[PBEsol] AgP2 (P21/c), -1% biaxial strain in the (001) plane: longest Ag–X distance (X = first-shell neighbor) = 2.774 Å, lattice strain perpendicular to the (001) planes = 1.181 %
[PBE] orthorhombic LiAgGeO₃ (Pmm2, orthorhombic), -1% uniaxial strain parallel to [001]: longest Ag–X distance (X = first-shell neighbor) = 2.506 Å, average lateral strain = 0.185 %
[PBE] Ag5CuSn2 (Pm), +3% biaxial strain in the (001) plane: longest Ag–X distance (X = first-shell neighbor) = 3.165 Å
[PBEsol] Ag3Cu3In2 (Pmm2), +2% uniaxial strain along [100]: longest Ag–X distance (X = first-shell neighbor) = 3.171 Å, average lateral strain = -1.037 %
[r2SCAN] alpha-AgSbS2 (C2/c), -1.5% uniaxial strain along [001]: longest Ag–X distance (X = first-shell neighbor) = 2.626 Å, average lateral strain = 0.593 %
[PBEsol] monoclinic Ni₃Ag₃Sn₂ (Pm, monoclinic), ε_biax = +3% in the (001) plane: longest Ag–X distance (X = first-shell neighbor) = 3.338 Å, lattice strain perpendicular to the (001) planes = -2.670 %
[PBEsol] orthorhombic AgIn₂Sn₂ (Fmm2, orthorhombic): longest Ag–X distance (X = first-shell neighbor) = 3.553 Å
[PBEsol] orthorhombic CoAgSi₂ (Pmn2₁, orthorhombic), at 1.5 GPa: longest Ag–X distance (X = first-shell neighbor) = 3.071 Å, volume change = -1.183 %
[PBEsol] monoclinic AgInCuSn (Pm, monoclinic), -1% uniaxial strain parallel to [001]: longest Ag–X distance (X = first-shell neighbor) = 3.318 Å, average lateral strain = 0.356 %
[PBEsol] orthorhombic PtAgCuAl (Pmmm, orthorhombic), ε_biax = -1% in the (001) plane: longest Ag–X distance (X = first-shell neighbor) = 2.820 Å
[PBE+D3(BJ)] Ag2H2PCl (Amm2), at 3 GPa: longest Ag–X distance (X = first-shell neighbor) = 2.961 Å, volume change = -10.45 %
[PBEsol] Ag5AuIn2 (C222), -0.8% uniaxial strain along [010]: longest Ag–X distance (X = first-shell neighbor) = 2.941 Å, average lateral strain = 0.327 %
[PBEsol] orthorhombic Ag₂NiSn (Pmn2₁, orthorhombic): longest Ag–X distance (X = first-shell neighbor) = 2.962 Å
[PBE] monoclinic Ag₇CuNi₄Sn₄ (Pm, monoclinic), ε_biax = -2% in the (010) plane: longest Ag–X distance (X = first-shell neighbor) = 3.101 Å, lattice strain perpendicular to the (010) planes = 2.105 %
[PBEsol] monoclinic Hf₄AuAgAl₆ (C2/m, monoclinic), ε_biax = -1% in the (001) plane: longest Ag–X distance (X = first-shell neighbor) = 2.605 Å, lattice strain perpendicular to the (001) planes = 0.631 %
[PBEsol] orthorhombic Pt₂NiAg₂Cu₇ (Pmmm, orthorhombic), at 12 GPa: longest Ag–X distance (X = first-shell neighbor) = 2.690 Å, volume change = -5.614 %
[PBEsol] orthorhombic AgMnO₂ (Cmcm, orthorhombic), ε_biax = +1% in the (001) plane: longest Ag–X distance (X = first-shell neighbor) = 2.074 Å, lattice strain perpendicular to the (001) planes = -0.580 %
[r2SCAN] orthorhombic Ag₆GaSb (Pmm2, orthorhombic): longest Ag–X distance (X = first-shell neighbor) = 3.193 Å
[PBE] monoclinic AgAlSSe (Cc, monoclinic), ε_biax = -0.75% in the (010) plane: longest Ag–X distance (X = first-shell neighbor) = 2.708 Å, lattice strain perpendicular to the (010) planes = 0.709 %
[PBE] orthorhombic Li₅CdAg₆Sn₄ (Fmm2, orthorhombic): longest Ag–X distance (X = first-shell neighbor) = 3.126 Å
[PBE] monoclinic AlAg (C2/m, monoclinic), ε_biax = +1% in the (100) plane: longest Ag–X distance (X = first-shell neighbor) = 3.018 Å, lattice strain perpendicular to the (100) planes = -1.477 %
[PBEsol] orthorhombic Cu₃Ag₃Sn₂ (Pmm2, orthorhombic), ε_biax = +2% in the (001) plane: longest Ag–X distance (X = first-shell neighbor) = 3.045 Å, lattice strain perpendicular to the (001) planes = -2.431 %
[PBEsol] monoclinic Ba₂LaAg₅S₆ (C2/m, monoclinic), ε_biax = +2.4% in the (001) plane: longest Ag–X distance (X = first-shell neighbor) = 2.988 Å, lattice strain perpendicular to the (001) planes = -1.741 %
[PBE] monoclinic SrAg₄PbO₄ (C2, monoclinic), ε_biax = -1.5% in the (010) plane: longest Ag–X distance (X = first-shell neighbor) = 2.099 Å, lattice strain perpendicular to the (010) planes = 2.474 %
[PBEsol] orthorhombic Ag₆SnSb (Pmm2, orthorhombic): longest Ag–X distance (X = first-shell neighbor) = 3.093 Å